First-principles data

| compound | space group | system | method | remark | result |
|---|---|---|---|---|---|
| RuIn3 | P42/mnm | (100) surface, 10.5 Å film | r2SCAN | - | mean distance to the nearest neighbour 2.670 Å; distance between the film's outermost nuclei 8.918 Å; shortest distance between two atoms 2.551 Å |
| BeZnSn2As4 | No. 82 | (100)-oriented surface, 14.3 Å film | HSE06 | - | mean distance to the nearest neighbour 2.392 Å; distance between the film's outermost nuclei 14.45 Å; shortest distance between two atoms 2.235 Å |
| TiNiSi-type MnCoGe | - | (001)-oriented surface, 3.5 Å film | PBEsol | - | mean distance to the nearest neighbour 2.369 Å; distance between the film's outermost nuclei 2.497 Å; shortest distance between two atoms 2.303 Å |
| Cd2OS | Cm | (010) surface, 5.8 Å film | HSE06 | - | mean distance to the nearest neighbour 2.209 Å; distance between the film's outermost nuclei 4.453 Å; shortest distance between two atoms 2.066 Å |
| CaPtAl | Pnma | (100) surface, 14.2 Å film | r2SCAN | - | mean distance to the nearest neighbour 2.672 Å; distance between the film's outermost nuclei 13.29 Å; shortest distance between two atoms 2.415 Å |
| PdCo2Ge2 | No. 127 | (100)-oriented surface, 13.6 Å film | r2SCAN | doubtful | mean distance to the nearest neighbour 2.447 Å; distance between the film's outermost nuclei 12.41 Å; shortest distance between two atoms 2.400 Å |
| OsO2Cl2 | No. 139 | freestanding sheet, 2 layers | r2SCAN+D3(BJ) | - | mean distance to the nearest neighbour 2.035 Å; height between the outermost atoms 11.69 Å; mean spacing of the layers 7.061 Å |
| Ca2RuSi2 | No. 12 | (010)-oriented surface, 8.5 Å film | r2SCAN | - | mean distance to the nearest neighbour 2.582 Å; distance between the film's outermost nuclei 6.797 Å; shortest distance between two atoms 2.283 Å |